compound, case, theory, remark, result
amorphous InGaZnO4 (cooled at 270 K/ps), "O atom (bonded to 1 In, 1 Ga and 1 Zn; 3.85 Å from the defect) at an O vacancy holding one H (charge -1; as H on metal; the missing O was bonded to 1 In and 2 Ga; nearest metals Ga at 1.7 Å, Ga at 1.8 Å, In at 2.5 Å, Ga at 3.4 Å and Zn at 3.4 Å)", HSE06 on r2SCAN geometries, "such values missed their lab check; a learned potential made the glass; metals trap two of the electrons, and in HSE06 such forms are almost never as stable as charge +1; includes a lasting rearrangement of the glass", ¹⁷O C_Q 5.47 MHz
a-InGaZnO (In:Ga:Zn = 3:1:2), "O atom (bonded to 2 In, 1 Ga and 1 Zn; 2.86 Å from the defect) at an O vacancy holding two H (charge 0; as two H on metals; the missing O was bonded to 2 In and 1 Ga; nearest metals In at 1.8 Å, Ga at 2.1 Å, In at 2.4 Å, Ga at 3.1 Å and Zn at 3.4 Å)", LAK on r2SCAN geometries, such values missed their lab check; a learned potential made the glass; includes a lasting rearrangement of the glass, ¹⁷O C_Q 3.03 MHz
a-InGaZnO (In:Ga:Zn = 2:1:3), "O atom (bonded to 1 In and 3 Zn at 1.96 to 2.18 Å), defect-free, quenched sample 2", r2SCAN with semicore states, such values missed their lab check; a learned potential made the glass, ¹⁷O C_Q -3.11 MHz
a-InGaZnO (In:Ga:Zn = 2:1:1), "O atom (bonded to 2 In and 2 Zn at 2.00 to 2.18 Å), defect-free, quenched sample 5", r2SCAN, such values missed their lab check; a learned potential made the glass, ¹⁷O C_Q -2.63 MHz; EFG tensor asymmetry 0.29
amorphous In-Ga-Zn oxide (In:Ga:Zn = 1:1:4), "O atom (bonded to 1 In and 3 Zn; 3.03 Å from the defect) at an O vacancy (charge +2; the missing O was bonded to 1 Ga and 3 Zn; nearest metals Zn at 1.8 Å, Zn at 2.3 Å, Zn at 2.3 Å, Ga at 2.3 Å and Ga at 3.2 Å)", r2SCAN, such values missed their lab check; a learned potential made the glass; includes a lasting rearrangement of the glass, ¹⁷O C_Q 3.76 MHz; EFG tensor asymmetry 0.65
a-InGaZnO (In:Ga:Zn = 1:1:2), "O atom (bonded to 1 In and 3 Zn; 3.83 Å from the defect) at an O vacancy (charge 0; the missing O was bonded to 2 In and 1 Ga; nearest metals In at 2.0 Å, In at 2.4 Å, Ga at 2.6 Å, Zn at 3.1 Å and In at 3.8 Å)", HSE06 on r2SCAN geometries, such values missed their lab check; a learned potential made the glass, ¹⁷O C_Q -1.54 MHz
amorphous In-Ga oxide (In:Ga = 1:1), "O atom (bonded to 2 In and 1 Ga at 1.94 to 2.19 Å), defect-free, quenched sample 1", r2SCAN, such values missed their lab check; a learned potential made the glass, ¹⁷O C_Q -4.16 MHz; EFG tensor asymmetry 0.86
a-InGaZnO (In:Ga:Zn = 1:3:2), "O atom (bonded to 1 In, 2 Ga and 1 Zn; 3.75 Å from the defect) at an O vacancy holding one H (charge -1; as H on metal; the missing O was bonded to 2 In, 1 Ga and 1 Zn; nearest metals In at 2.0 Å, In at 2.2 Å, Ga at 2.2 Å, Zn at 2.3 Å and Ga at 3.5 Å)", HSE06 on r2SCAN geometries, "such values missed their lab check; a learned potential made the glass; metals trap two of the electrons, and in HSE06 such forms are almost never as stable as charge +1", ¹⁷O C_Q -2.56 MHz
amorphous In-Ga-Zn oxide (In:Ga:Zn = 5:1:6), "O atom (bonded to 2 In, 1 Ga and 1 Zn; 3.40 Å from the defect) at interstitial H (charge +1; as a hydroxyl; nearest metals Zn at 2.4 Å, Zn at 2.5 Å, In at 2.5 Å, Zn at 2.5 Å and Ga at 2.6 Å)", HSE06 on r2SCAN geometries, such values missed their lab check; a learned potential made the glass, ¹⁷O C_Q 2.82 MHz
a-InZnO (In:Zn = 1:1), "O atom (neighbours Zn at 2.06 Å (which has 4 O), In at 2.11 Å (5 O), In at 2.13 Å (5 O), In at 2.15 Å (6 O); 2.65 Å from the defect) at an O vacancy holding one H (charge +1; as H on metal; the missing O was bonded to 3 In and 1 Zn; nearest metals Zn at 2.0 Å, In at 2.2 Å, In at 2.2 Å, In at 2.7 Å and Zn at 3.3 Å)", HSE06 on r2SCAN geometries, "such values missed their lab check; a learned potential made the glass; the sign means little, as η is near 1", ¹⁷O C_Q 2.83 MHz; EFG tensor asymmetry 0.93
a-InGaO (In:Ga = 3:1), "O atom (bonded to 3 In and 1 Ga at 1.85 to 2.62 Å), defect-free, quenched sample 3", r2SCAN, such values missed their lab check; a learned potential made the glass, ¹⁷O C_Q 4.86 MHz; EFG tensor asymmetry 0.57
a-InGaZnO (In:Ga:Zn = 5:1:3), "O atom (bonded to 1 In, 1 Ga and 2 Zn; 3.79 Å from the defect) at interstitial H (charge -1; as a hydroxyl; nearest metals Ga at 2.4 Å, In at 2.4 Å, In at 2.7 Å, Ga at 2.9 Å and In at 2.9 Å)", LAK on r2SCAN geometries, "such values missed their lab check; a learned potential made the glass; the structure isn't a minimum in HSE06; metals trap two of the electrons, and in HSE06 such forms are almost never as stable as charge +1; includes a lasting rearrangement of the glass", ¹⁷O C_Q 2.46 MHz